Within vdW-DF2, MeSH adsorbed on TiN(111), with a full layer of O in the places of the next N, and H on one O in three (coverage 1.08 per nm², intact) (remark: not checked against measurements; an idealized termination) is found to have an adsorbate binding energy Eb (more negative = stronger binding) of -0.51 eV.

Within rev-vdW-DF2, CH2CH(ads) → CH2C(ads) + H(ads) on Al-terminated Al3Ti(110) (remark: this method missed its lab check) is found to have a barrier height from the adsorbed reactant to the transition state of 0.45 eV.

gaseous Cd(OH) (name: hydroxocadmium) was studied in binary-encounter-Bethe (BEB) theory on Hartree-Fock orbitals with an ωB97M-V threshold (remark: not checked against measurements), where its total electron-impact ionization cross section at 70 eV equals 6.16 Å², its total electron-impact ionization cross section at 100 eV equals 6.20 Å², its total electron-impact ionization cross section at 200 eV equals 5.31 Å², its total electron-impact ionization cross section at 500 eV equals 3.38 Å² and its total electron-impact ionization cross section at 1000 eV equals 2.13 Å².

Within HSE06-D3(BJ)//r²SCAN+rVV10, the reaction RuO4 → RuO4(H)* (in which the surface's Si-H bond parts, with what it took from the surface in brackets) on β-Si3N4(0001) with 6.0 Si-H and 6.0 NH per nm² (1.50 nm² cell) (remark: not checked against measurements) is found to have a reaction energy before product desorption, relative to the separated reactants of -4.08 eV.

Within B2GP-PLYP-D3(BJ)//ωB97X-D3(BJ), gaseous WF2(NH2) (name: amidodifluorotungsten) (remark: not checked against measurements; a ground state's spin is unsure; spin-contaminated) is found to have a vertical EA of 0.41 eV and an EA (adiabatic) of 0.73 eV.

Within PBE0-D3(BJ), the gas-phase reaction Ta(iBu)F4 → TaHF4 + Me2C=CH2 (remark: not checked against measurements) is found to have a ΔH_rxn at 298 K of 130.3 kJ/mol and a ΔS_rxn at 298 K and 1 bar of 163 J/(mol K).

Within harmonic transition-state theory on r²SCAN+rVV10//rev-vdW-DF2, CH3N(C)CH2CH(CH2)O(a) → CH3N(C)CH2CHCH2(a) + O(a) on the Ni(111) facet (remark: the same calculation in rev-vdW-DF2 missed its lab check on barriers) is found to have a base-10 logarithm of the forward reaction rate constant in s⁻¹ at 200 °C of 7.8, a base-10 logarithm of the forward reaction rate constant in s⁻¹ at 300 °C of 8.8, a base-10 logarithm of the forward reaction rate constant in s⁻¹ at 400 °C of 9.5 and a 300 °C reverse rate constant per site at unit coverages, log10(k/s⁻¹) of 2.6.

Within PBE0-D3(BJ), gaseous BF(OH)2 is found to have a B-F internuclear separation (center-ligand) of 1.333 Å, a B-O internuclear separation (center-ligand) of 1.352 Å, an IAO net atomic charge on the central boron atom of 0.84 e and a net atomic charge of the central boron atom by Bader partitioning of 2.42 e.

C–Si bond cleavage in chemisorbed SiC, leaving C and Si adatoms on Mo(321) was studied in harmonic transition-state theory on RPBE//rev-vdW-DF2, where its base-10 logarithm of the forward reaction rate constant in s⁻¹ at 200 °C equals 5.8, its base-10 logarithm of the forward reaction rate constant in s⁻¹ at 300 °C equals 7.1, its base-10 logarithm of the forward reaction rate constant in s⁻¹ at 400 °C equals 7.9 and its 300 °C reverse rate constant per site at unit coverages, log10(k/s⁻¹) equals 7.2.

Within RPA on r²SCAN's orbitals, an extra Cu atom in amorphous SiOCN with 11% H (charge +1, mean over cells) (remark: not checked against measurements; the glass is a bond-switching model; from 1 of 3 cells) is found to have a change in the 10 Å migration barrier from the lowest site, relative to r2SCAN of -0.02 eV.

a V_O–2H complex near the a-SiO2/a-InGaZnO4 interface in model 2 (1.8 Å into the amorphous SiO2 from interface 2) was studied in TASK (remark: one site in one model; the passivant doesn't stay bonded at the defect; its depth differs with its charge; the same calculation in HSE06 missed its lab check), where its ε(+4/+2) − E_VBM, a-InGaZnO4 equals 1.31 eV.

the 8-formula-unit SrTiO3 perovskite supercell with 4 Ba substituted for Sr (one quasi-random cell, (001) film at +2% biaxial strain, space group Ama2) was studied in PBEsol (remark: not checked against measurements; for one orientation of the dopants), where its strain-induced energy change ΔE from the zero-stress state equals 24.7 meV per formula unit and its average in-plane normal stress (positive in tension) equals 3.2 GPa.